First-principles data

| Formula | Case | Method | d(Al–N) at the TS (bond formed) [Å] | d(C–Al) at the TS (bond formed) [Å] | Transition-state interatomic distance of the Al–C bond broken in the reaction [Å] | Lower bound on the imaginary vibrational wavenumber of the transition state [cm-1] |
|---|---|---|---|---|---|---|
| clean AlN(0001̄)-(2×2) with Al adatoms | reaction Al(CH3)3(g) → Al(CH3)2* + CH3* (dissociative adsorption; Al(CH3)2 goes to the N rest atom and CH3 to the Al adatom) at an adatom and the nearest rest atom (bare Al and bare N), 1.00 nm² cell | r2SCAN+rVV10 | 1.91 | 2.21 | 2.17 | 365 |